## rutile (TiO<sub>2</sub>), Ir-for-Ti substitution, net spin moment: 2 μB for charge +1, 1 μB for charge 0
DFT (r2SCAN) results
remark: depends on the cell's size; this method missed its lab check
charge-state transition level (1+/0) referenced to the VBM: 1.01 eV
charge-state transition level (1+/0) under the CBM: 1.20 eV

## hydroxylated α-cristobalite SiO<sub>2</sub>(101) (single silanols, 4.9 OH/nm²), band of the Hf-Cl stretch of Cl bonded to Hf (mixed with the Hf-O stretch of OH bonded to Hf and Sn; one mode per cell) at the reacting site after the step Sn-O-H* + HfCl4 → Sn-O-HfCl3* + HCl (earlier: SnCl4 binds at O-H and loses Cl as HCl, then H2O replaces the grafted group's Cl with OH, releasing HCl (three times)), in-plane cell area of 1.6 nm²
r²SCAN+rVV10 results
remark: such values missed their lab check in r2SCAN+rVV10; the product may have lower forms; less sure, as it couples to atoms that were held
vibrational frequency in the harmonic approximation: 393 cm⁻¹
ω<sub>harm</sub> (D in place of H): 391 cm⁻¹

## amorphous HfO2 with 6.7 F per nm², N atom (bonded to 2 C and Hf; one of 2 alike) of intact adsorbed Hf(NMe2)4, coverage 0.84 per nm²
r²SCAN+rVV10 results
remark: one small patch, and a learned potential made the glass; the surface is metastable, as it has a lower form
d_N-C: 1.45 Å
d_N-Hf: 2.04 Å
height above the topmost non-hydrogen atom of the adsorbate-free surface: 1.9 Å

## amorphous Ga<sub>2</sub>O<sub>3</sub>, O atom (bonded to 3 Ga; 3.09 Å from the defect) at an O vacancy (charge +2; the missing O was bonded to 3 Ga; nearest metals Ga at 2.4 Å, Ga at 2.5 Å, Ga at 2.7 Å, Ga at 3.1 Å and Ga at 3.7 Å)
DFT (r2SCAN) results
remark: not checked against measurements; a learned potential made the glass; includes a lasting rearrangement of the glass; without the cell's charged background, about 0.2 eV higher per unit of positive charge; with the core hole its sign may differ
initial-state ΔBE(O 1s) vs. the O mean in the defect-free film: 0.58 eV
initial-state chemical shift of the O 1s XPS binding energy from the same atom's defect-free value: 0.11 eV

## B-Lu co-doped h-BN-like AlN (4.17% B, 4.17% Lu of cation sites), constrained to be planar, no applied stress, one SQS realization with cell contents Al<sub>44</sub>B<sub>2</sub>Lu<sub>2</sub>N<sub>48</sub>
r²SCAN+rVV10 results
remark: not checked against measurements
total energy difference with respect to the wurtzite phase: 252.6 meV per formula unit

## NH<sub>2</sub>/NH-terminated β-Si<sub>3</sub>N<sub>4</sub>(0001) (6.0 NH<sub>2</sub> nm⁻², 6.0 NH nm⁻²), band of the antisymmetric deformation of CH3 bonded to C (mixed with the antisymmetric deformation of CH3 bonded to N; 3 modes per cell) at the reacting site before the step N-Hf(NH2)(NEtMe)2* + NH3 → N-Hf(NH2)2(NEtMe)* + HNEtMe (earlier: Hf(NEtMe)4 binds at N-H and loses NEtMe as HNEtMe, then NH3 replaces the grafted group's NEtMe with NH2, releasing HNEtMe), in-plane cell area of 1.5 nm²
rev-vdW-DF2 results
remark: such values missed their lab check in r2SCAN+rVV10
intensity-weighted harmonic frequency ΣI_iω_i/ΣI_i: 1430 cm⁻¹

## shorted metal-ferroelectric-metal structure of Pca2_1 Hf<sub>0.5</sub>Zr<sub>0.5</sub>O<sub>2</sub>(001) with W(110) as top and bottom electrodes, 8 cation monolayers, chemically ordered alloy, epitaxially strained bcc W, ideal abrupt monodomain, nonpolar reference cubic fluorite, Ti substituted for the electrode metal in the plane next to the film at the top interface, P pointing into the top interface
spin-polarized r²SCAN+rVV10 on geometries relaxed without spin results
remark: the same calculation in HSE06 missed its lab check; a band edge is near the Fermi level in r2SCAN+rVV10, so carriers may spill into the film; electrons in the film probably pin an interface's barrier
φ<sub>Bn</sub> at the interface where P points from the electrode into the film: 1.37 eV
electron injection barrier at the electrode to which the polarization points: 0.26 eV
hole barrier Φ<sub>h</sub> at the interface with negative bound polarization charge: 3.21 eV
Schottky barrier for holes Φ<sub>Bp</sub> (P toward the contact): 4.32 eV

## perovskite BaTiO3 with 2 Bi for Ba and 2 Sc for Ti in 8 formula units, one quasi-random cell, stress-free, space group Cm, pseudocubic axes a ≤ b ≤ c
DFT (PBEsol) results
remark: not checked against measurements; includes local shifts around the defects
average polar displacement of Ti along a: 0.042 Å
mean Ti polar displacement along the b axis: 0.042 Å
average polar shift of Ti in the c direction: 0.244 Å

## Ta<sub>2</sub>N (#162), Sb-for-N substitution, lowest-energy inequivalent site
optB86b-vdW on r²SCAN geometries results
remark: not checked against measurements
dissolution energy of Sb with bulk Sb and N<sub>2</sub> as reference states: 10.00 eV

## rearranged bare C54-TiSi<sub>2</sub>(001) carrying 7.7 adsorbed S per nm², surface area of 1.57 nm² per cell
r²SCAN+rVV10 results
remark: a rebuilt layer, which a real surface needn't reach
average Bader charge, before surface modification, on surface Si atoms that receive 1 added S: -0.63 e
⟨q<sub>Bader</sub>⟩ after modification, surface Si coordinated by 1 added S: 0.11 e
mean length of the intact back bonds to Si, Ti before the modification (surface Si bonded to 1 S of the added atoms): 2.568 Å
mean length of the intact back bonds to Si, Ti after the modification (surface Si bonded to 1 S of the added atoms): 2.619 Å

## reaction Cu(CH3C(O)CHC(CH2)O)(acac)* → Cu(acac)* + CH3C(O)CHC(CH2)O* on Al/Cu-terminated θ-CuAl2(101), acac: acetylacetonate
rev-vdW-DF2 results
remark: this method puts whole depositions too far uphill
surface reaction energy ΔE, each adsorbate in its own cell: -0.57 eV

## cleavage of the Ge–Si bond by aqueous HF<sub>2</sub>⁻ in the GeH<sub>2</sub>(SiH<sub>3</sub>)-SiH<sub>3</sub> cluster model of SiGe, no extra explicit H2O, [etchant] = 1 M, direct route, no adduct
r²SCAN-D4/SMD//B3LYP-D4 results
remark: this method missed its lab check; with so few waters the barrier may be far off; ωB97M-V's barriers for Ge and SiGe are far above those from measured etch rates
ΔG‡ at 25 °C (maximum rise in G from the reactants or any prior minimum): 137.7 kJ mol⁻¹
log10(k<sub>Eyring</sub>/s⁻¹) per bond at 25 °C with 1 mol/L etchant: -11.3

## a-ZrO<sub>2</sub>/a-Al<sub>2</sub>O<sub>3</sub> stack, O atom (bonded to 1 H at 0.98 Å and 2 Zr at 2.21 to 2.31 Å; bonded to the added H; 5.4 Å into the amorphous ZrO2 from the interface) at interstitial H (charge +1; 5.1 Å into the amorphous ZrO2 from the interface) in a stack
HSE06 ΔSCF results
remark: atoms' shifts narrowly missed their lab check; one small model of the interface; includes a wider rearrangement of the stack
E<sub>B</sub>(O 1s, with defect) − E<sub>B</sub>(O 1s, same atom without defect): 1.73 eV

## WSi<sub>2</sub> (#139), S in an interstitial position, p(S<sub>2</sub>) = 1 bar, compound formation neglected
r²SCAN+rVV10 on rescaled r²SCAN geometries results
remark: not checked against measurements
log₁₀ solubility of S (S/host atomic ratio) at 100 °C: -93.1
log₁₀ solubility of S (S/host atomic ratio) at 400 °C: -53.9
log₁₀ solubility of S (S/host atomic ratio) at 800 °C: -35.7

## HfF* → Hf* + F* step on HfSi(210) terminated by Si (axes b < c < a)
optB88-vdW//rev-vdW-DF2 results
remark: the same calculation in rev-vdW-DF2 missed its lab check
activation energy from the adsorbed reactant: 1.44 eV

## corundum (Al<sub>2</sub>O<sub>3</sub>), Mg-for-Al substitution, net spin moment: 2 μB for charge +1, 1 μB for charge 0
DD-r²SCAN + one-dimensional multiphonon theory with HSE06 coupling results
remark: from an extrapolated curve; such values missed their lab check badly, and real capture can be far faster
σ<sub>p</sub> (direct multiphonon, 300 K, q = 0): 2.1e-15 cm²